{"compound": "amorphous InGaZnO4 with a low mass density of 4.75 g cm⁻³", "system": "In atom (neighbours O at 2.09, 2.16, 2.18, 2.22, 2.24 and 2.35 Å; nearest metal Zn at 3.05 Å; 4.38 Å from the defect) at an O vacancy (charge +1; the missing O was bonded to 3 In; nearest metals In at 2.0 Å, In at 2.3 Å, In at 2.4 Å, Ga at 3.3 Å and Ga at 3.7 Å)", "method": "HSE06 on r2SCAN geometries", "remark": "not checked against measurements; a learned potential made the glass; this method's Ga and In couplings were 30 to 70% too small in two measured radicals; the isotropic part lacks core polarization; this form is never the stable one in HSE06", "¹¹⁵In isotropic hyperfine coupling constant [MHz]": 39.4, "principal hyperfine parameter A_ii of ¹¹⁵In (smallest in magnitude) [MHz]": 38.6, "principal hyperfine parameter A_ii of ¹¹⁵In (second largest in magnitude) [MHz]": 39.2, "principal hyperfine parameter A_ii of ¹¹⁵In (largest in magnitude) [MHz]": 40.3}